Calculated properties

monoclinic zirconia, point defect Ta$_{Zr}$ by r²SCAN with HSE06 band edges (remark: further charges may be stable) → unpaired electrons (charge +1) 0.00, unpaired electrons (charge 0) 1
rutile TiO2 (space group P42/mnm), interstitial Ti by r²SCAN with HSE06 band edges (remark: further charges may be stable) → unpaired electrons (charge +4) 0.00, unpaired electrons (charge +3) 1, unpaired electrons (charge +2) 0.00
Cd1 Se2 Zn1 (space group No. 8), point defect Se$_{i}$ by r²SCAN+rVV10 with HSE06 band edges → unpaired electrons (charge +1) 1, unpaired electrons (charge 0) 0.00
Be2 Se3 Zn1 (space group No. 9), point defect V$_{Be}$, Wyckoff position 4a (0.0, 0.25, 0.5) by r²SCAN with HSE06 band edges → unpaired electrons (charge -1) 1, unpaired electrons (charge -2) 0.00
Ge4 S1 Se3 (space group No. 2), point defect Ga$_{Ge}$, Wyckoff position 2i (0.24, 0.87, 0.38) by r²SCAN+rVV10 with HSE06 band edges → unpaired electrons (charge +1) 0.00, unpaired electrons (charge 0) 1, unpaired electrons (charge -1) 0.00
Mg1 O6 Sr2 Te1 (space group No. 12), point defect Sr$_{Mg}$ by r²SCAN with HSE06 band edges → unpaired electrons (charge +1) 1, unpaired electrons (charge 0) 0.00
K2 O9 Si3 Zr1 (space group No. 176), point defect P$_{Si}$ by r²SCAN with HSE06 band edges (remark: further charges may be stable) → unpaired electrons (charge +1) 0.00, unpaired electrons (charge 0) 1, unpaired electrons (charge -1) 0.00
Mg3 N4 Si1 Sr1 (space group No. 88), point defect Eu$_{Sr}$ by r²SCAN with HSE06 band edges → unpaired electrons (charge +1) 6, unpaired electrons (charge 0) 7, unpaired electrons (charge -1) 8
Au1 Cl1 O3 Se1 (space group No. 2), point defect V$_{O}$, Wyckoff position 2i (0.34, 0.65, 0.05) by r²SCAN+rVV10 with HSE06 band edges (remark: further charges may be stable) → unpaired electrons (charge +2) 0.00, unpaired electrons (charge +1) 1, unpaired electrons (charge 0) 0.00
CdZn7Se8 (space group F-43m), interstitial Se by r²SCAN with HSE06 band edges → unpaired electrons (charge +1) 1, unpaired electrons (charge 0) 0.00
La3CoWO6S3 (space group P63/m), Mg on La's site by r²SCAN with HSE06 band edges (remark: further charges may be stable) → unpaired electrons (charge 0) 1, unpaired electrons (charge -1) 0.00
Ba2 Nb1 O6 Tm1 (space group No. 225), point defect Ti$_{Nb}$ by r²SCAN with HSE06 band edges → unpaired electrons (charge +1) 0.00, unpaired electrons (charge 0) 1, unpaired electrons (charge -1) 0.00